Simulation summary

Formula	Space group	Case	Method	Remark	Result
SnGeSi2O8	Immm	-	PBEsol	-	lattice constant a 5.751 Å; lattice constant b 6.152 Å; lattice constant c 6.313 Å
BiSbTe3	C2/m	sheet, 1 layer	PBE+D3(BJ)	-	cleavage energy 0.46 J/m²
Zn2NCl	R3m, #160	free-standing 2D crystal, N = 3 layers	r2SCAN+rVV10	doubtful	work function 3.55 eV
NbSiC2(11-20) surface	R3m, #160	slab thickness = 4.8 Å	PET-OMat-S (machine-learned potential)	-	surface energy 1.77 J/m²
rock-salt CaTe	-	-	LDA	-	highest zone-centre vibration of the computed cell 182.8 cm⁻¹
In2AlP3(11-20) surface	P3m1, #156	slab thickness = 4.1 Å	PBEsol+D3	-	electron affinity 3.59 eV
TiIrSi2	P21/m	-	LDA	-	density of states within about 0.2 eV of the Fermi level 0.536 states/eV per atom
rock-salt CrN(1 1 0) surface	Fm-3m, #225	slab thickness = 4.3 Å	WC	not the ground state	computed band gap 0.00 eV
Fe2CoNi(1 1 0) surface	P4/mmm, #123	slab thickness = 8.1 Å	PBE	doubtful: the cells may differ in a second way, such as a distortion that only some of them made, so their differences needn't come from the stated change	density of states within about 0.2 eV of the Fermi level 0.780 states/eV per atom; spin polarisation near the Fermi level -61.52 %; largest spin moment on one atom 2.898 μB
TiSiC2	R3m	-	PBEsol	-	computed band gap 1.23 eV
YInAlN3	P3m1	C substituting for N (next to 3 Al and 3 Y), 1 in 12	PBE	-	largest spin moment on one atom 0.248 μB
TaW3C4	Pmm2, #25	B atom occupying a C lattice site (next to 2 Ta and 4 W), sublattice concentration 1/16	PBEsol	-	lattice constant a 2.931 Å; lattice constant b 5.700 Å; lattice constant c 5.083 Å; mean distance from the doped site to its 6 nearest neighbours 2.233 Å; change in volume per atom 0.591 %